An O atom (bonded to 1 In and 3 Zn; 3.57 Å from the defect) at interstitial H (charge -1; as H on metal; nearest metals Zn at 1.6 Å, Ga at 2.9 Å, In at 3.0 Å, Zn at 3.0 Å and In at 3.5 Å) in a-In–Ga–Zn–O with cation ratio In:Ga:Zn = 2:1:2 was studied in HSE06 on r²SCAN geometries (remark: such values missed their lab check; a learned potential made the glass; usually not the lowest form at this charge), where its electric quadrupole coupling constant C_Q of the O-17 nucleus equals 3.32 MHz.
Within DD-PBE0 on HSE06 geometries, W_Si in 3C-silicon carbide (space group No. 216) (3C polytype, charge +1, spin 1/2, about D2d symmetry, nucleus: W with 4 C at 1.99 Å, part of the defect and with the most spin) (remark: transition-metal guests' couplings missed their lab check; much of the isotropic part may be the PAW potential's error; the PAW potential made test molecules' isotropic parts too large; the orbital term is left out, and may be large; the isotropic part lacks core polarization) is found to have a ¹⁸³W isotropic hyperfine coupling constant of -101 MHz.
an extra Co atom in borophosphosilicate glass with three B and two P to 14 Si (charge +2, Fermi level at mid-gap, mean over cells' lowest sites) was studied in DFT (r2SCAN) (remark: not checked against measurements; the glass is a bond-switching model), where its incorporation energy with respect to bulk Co equals 2.83 eV and its formation energy with μ_Co set to the energy of an isolated Co atom equals -1.79 eV.
Within HISS, interstitial O near the polar-face SiO2/4H-SiC interfaces, model 3 (2.8 Å into the amorphous SiO2 from interface 1, the Si face, (0001), of 4H-SiC against SiO2, bonded to 2 Si at charge 0, bonded to 2 Si at charge -2, Fermi level at the VBM of 4H-SiC, against O2 molecules) (remark: one site in one model; not checked against measurements) is found to have a ΔHf (q = -1) of 3.31 eV and a ΔHf (q = -2) of 5.80 eV.